Compound & System & Method & Remark & Result \\
\hline
amorphous AlN & interstitial Cl, mean over sites, Fermi level at the valence band's top, against Cl2 molecules & DFT (r2SCAN) & the same calculation in HSE06 failed its lab check in oxides; a learned potential made the glass & E_form for charge state +1 1.36 eV; E_form for charge state 0 1.76 eV; E_form for charge state -1 2.42 eV \\
InGaZnO4 glass & fluorine substituting for oxygen, site-averaged, E_F at the VBM, chemical potentials referenced to molecular F2 and O2 & DFT (r2SCAN) & the same calculation in HSE06 failed its lab check; a learned potential made the glass & E_form for charge state +1 -2.50 eV \\
Ga2O3 glass & interstitial nitrogen, site-averaged, electron reservoir at the VBM and atomic reservoir of N2 molecules & DFT (r2SCAN) & the same calculation in HSE06 failed its lab check; a learned potential made the glass & E_form for charge state +1 2.24 eV; E_form for charge state 0 3.60 eV; E_form for charge state -1 5.55 eV; E_form for charge state -2 7.67 eV; E_form for charge state -3 9.48 eV \\
amorphous Al2O3 & Eu on Al's site, mean over sites, Fermi level at the valence band's top, against distorted bcc Eu and fcc Al & DFT (r2SCAN) & the same calculation in HSE06 failed its lab check; a learned potential made the glass & E_form for charge state +1 1.11 eV; E_form for charge state 0 1.12 eV; E_form for charge state -1 3.95 eV \\
amorphous Si3N4 & Ir on Si's site, mean over sites, Fermi level at the valence band's top, against fcc Ir and Si & DFT (r2SCAN) & the same calculation in HSE06 failed its lab check in oxides; a learned potential made the glass & E_form for charge state +1 5.67 eV; E_form for charge state 0 6.05 eV; E_form for charge state -1 7.23 eV; E_form for charge state -2 9.48 eV; E_form for charge state -3 12.11 eV \\
amorphous La2O3 & Sb on La's site, mean over sites, Fermi level at the valence band's top, against rhombohedral Sb and double hcp La & DFT (r2SCAN) & the same calculation in HSE06 failed its lab check; a learned potential made the glass & E_form for charge state +2 2.10 eV; E_form for charge state +1 4.57 eV; E_form for charge state 0 5.37 eV; E_form for charge state -1 8.54 eV \\
TeO2 glass & aluminum substituting for tellurium, mean over sites, Fermi level at the valence band's top, against fcc Al and trigonal Te & DFT (r2SCAN) & the same calculation in HSE06 failed its lab check; a learned potential made the glass & E_form for charge state 0 -3.79 eV; E_form for charge state -1 -3.40 eV \\
amorphous HfO2 & interstitial Li, mean over sites, Fermi level at the valence band's top, against bcc Li & DFT (r2SCAN) & the same calculation in HSE06 failed its lab check; a learned potential made the glass & E_form for charge state +1 -4.13 eV; E_form for charge state 0 -0.09 eV \\
Ta2O5 glass & cadmium substituting for tantalum, site-averaged, E_F at VBM, referenced to hcp Cd and bcc Ta & DFT (r2SCAN) & the same calculation in HSE06 failed its lab check; a learned potential made the glass & E_form for charge state -1 10.89 eV; E_form for charge state -2 12.49 eV; E_form for charge state -3 13.35 eV \\
HfSiO4 glass & lutetium substituting for hafnium, averaged over sites, E_F = E_VBM, μ_Lu and μ_Hf from the hcp metals & DFT (r2SCAN) & the same calculation in HSE06 failed its lab check; a learned potential made the glass & E_form for charge state 0 2.26 eV; E_form for charge state -1 2.75 eV \\
WO3 glass & fluorine substituting for oxygen, site-averaged, E_F at the VBM, chemical potentials referenced to molecular F2 and O2 & hybrid DFT (HSE06) & this method failed its lab check; a learned potential made the glass; the carrier often lies away from the defect & E_form for charge state -1 3.09 eV \\
SiO2 glass & zirconium substituting for silicon, E_F pinned at the VBM, reservoirs: ω-Zr and elemental Si, site-averaged & DFT (r2SCAN) & the same calculation in HSE06 failed its lab check; a learned potential made the glass; only 2 of 6 sites gave a value & E_form for charge state +1 -0.72 eV \\
Si2N2O glass & interstitial oxygen, site-averaged, electron reservoir at the VBM and atomic reservoir of O2 molecules & DFT (r2SCAN) & the same calculation in HSE06 failed its lab check in oxides; a learned potential made the glass & E_form for charge state +1 -0.69 eV; E_form for charge state 0 -0.62 eV; E_form for charge state -1 0.42 eV; E_form for charge state -2 1.51 eV \\